Na3HF2 (C2/m, monoclinic), +0.8% uniaxial strain along [100] by PET-OMAD-S (machine-learned potential) → energy relative to the unstrained structure 0.171 meV atom⁻¹, uniaxial stress (+ tensile, − compressive) 0.528 GPa
In2Ga3Al3N8 (Pm, monoclinic), -0.5% biaxial strain in the (100) plane by PET-OMAD-S (machine-learned potential) → energy relative to the unstrained structure 0.564 meV atom⁻¹, avg. in-plane stress (+ = tension) -1.470 GPa
boron nitride (BN), 2D sheet, +2.4% uniaxial strain along a shortest lattice vector, other dimensions held by HSEsol (remark: doubtful: it includes the strain energy of another functional's geometry) → energy relative to the unstrained structure 27.09 meV atom⁻¹
platinum disulphide (PtS2) (P-3m1, trigonal), +0.8% uniaxial strain along [1-100] by PBE+D3(BJ) → energy relative to the unstrained structure 0.590 meV atom⁻¹, uniaxial stress (+ tensile, − compressive) 1.389 GPa
epsilon-tantalum(III) nitride (P-62m, hexagonal), +0.75% biaxial strain in the (10-10) plane by PET-OMat-S (machine-learned potential) → energy relative to the unstrained structure 2.471 meV atom⁻¹, avg. in-plane stress (+ = tension) 4.491 GPa
CuMnSb (I-4m2, tetragonal), -1% biaxial strain in the (100) plane by MACE-MPA-0 (machine-learned potential) → energy relative to the unstrained structure 1.145 meV atom⁻¹, avg. in-plane stress (+ = tension) -0.986 GPa
MgCd2Te3 (P3m1, trigonal), +2% biaxial strain in the (0001) plane, other dimensions held by PET-OMat-S+D3(BJ) (machine-learned potential) → energy relative to the unstrained structure 7.196 meV atom⁻¹, avg. in-plane stress (+ = tension) 1.649 GPa
ordered Sn0.5Si0.5O2 (Cmmm, orthorhombic), +1.6% uniaxial strain along [100] by GGA-PBEsol → energy relative to the unstrained structure 2.964 meV atom⁻¹, uniaxial stress (+ tensile, − compressive) 6.278 GPa
Bi3SbTe6 (Pm), +1.5% biaxial strain in the (001) plane by MACE-MPA-0+D3(BJ) (machine-learned potential) → energy relative to the unstrained structure 2.446 meV atom⁻¹, avg. in-plane stress (+ = tension) 0.765 GPa
In3GaSe3S, 2D sheet, +1.5% biaxial strain in its plane by PET-MAD-S 1.6 (machine-learned potential) → energy relative to the unstrained structure 3.503 meV atom⁻¹, mean normal membrane stress (tension positive) 1.084 N/m
K3Au3Sb2 (R-3m), -0.75% uniaxial strain along [0001] by GGA-PBE → energy relative to the unstrained structure 0.185 meV atom⁻¹, uniaxial stress (+ tensile, − compressive) -0.236 GPa
GeBiSbTe4 (C2/m, monoclinic), -1% biaxial strain in the (010) plane by r²SCAN → energy relative to the unstrained structure 1.758 meV atom⁻¹, avg. in-plane stress (+ = tension) -0.837 GPa
ordered Ge0.1Si0.9 (R3m, rhombohedral), -1.6% uniaxial strain along [0001] by PET-OMAD-S (machine-learned potential) → energy relative to the unstrained structure 2.375 meV atom⁻¹, uniaxial stress (+ tensile, − compressive) -2.346 GPa
Mg2Zn4SSe5 (P3m1, trigonal), +1.6% biaxial strain in the (0001) plane, other dimensions held by LDA → energy relative to the unstrained structure 5.003 meV atom⁻¹, avg. in-plane stress (+ = tension) 2.105 GPa
ordered In0.5Ga0.5Se (P4/mmm, tetragonal), +3% biaxial strain in the (001) plane by GGA-PBEsol (remark: doubtful) → energy relative to the unstrained structure 9.747 meV atom⁻¹
YScAlN3 (P3m1, trigonal), +0.5% biaxial strain in the (0001) plane by MACE-MPA-0 (machine-learned potential) → energy relative to the unstrained structure 0.760 meV atom⁻¹, avg. in-plane stress (+ = tension) 2.084 GPa
ordered W0.6Mo0.4 (Fmmm, orthorhombic), -3% biaxial strain in the (001) plane, other dimensions held by GGA-PBEsol (remark: doubtful) → energy relative to the unstrained structure 68.53 meV atom⁻¹
ScInAl4N6 (Cm, monoclinic), +1.5% biaxial strain in the (010) plane, other dimensions held by PET-MAD-S 1.6 (machine-learned potential) → energy relative to the unstrained structure 6.528 meV atom⁻¹, avg. in-plane stress (+ = tension) 5.835 GPa
CaSrTi2O6 (Pmm2), +1.5% uniaxial strain along [100] by GGA-PBE → energy relative to the unstrained structure 1.666 meV atom⁻¹, uniaxial stress (+ tensile, − compressive) 2.967 GPa
Sb2SSeTe, 2D sheet, +3% biaxial strain in its plane by PBE+D3(BJ) → energy relative to the unstrained structure 13.83 meV atom⁻¹, mean normal membrane stress (tension positive) 2.456 N/m
Ni3Cu3Sn2 (Pmm2, orthorhombic), +3% shear strain between [010] and [001] by PET-OMAD-S (machine-learned potential) → energy relative to the unstrained structure 1.422 meV atom⁻¹, shearing stress 1.305 GPa
ScSnGeSbSe5 (P3m1, trigonal), +2% biaxial strain in the (0001) plane by optB88-vdW (remark: doubtful: it includes the strain energy of another functional's geometry) → energy relative to the unstrained structure 6.233 meV atom⁻¹
Fe2Co3Ni3 (P-4m2, tetragonal), -2% biaxial strain in the (001) plane by PET-OMat-S (machine-learned potential) → energy relative to the unstrained structure 5.525 meV atom⁻¹, avg. in-plane stress (+ = tension) -4.209 GPa
Cs2Tl2Br3Cl3 (Fmm2, orthorhombic), +1.6% uniaxial strain along [010] by GGA-PBEsol → energy relative to the unstrained structure 0.839 meV atom⁻¹, uniaxial stress (+ tensile, − compressive) 0.509 GPa